Simulation summary

Formula  Space group  Case  Functional  DOS within ~0.2 eV of E_F [states/eV per atom]
CaAgBi  P-6m2  -  DFT-HSE06  0.121
monoclinic Hf2Se4TaTe2  C2/m  +2.25% shear strain between [010] and [001]  HSE06+D3(BJ)  0.223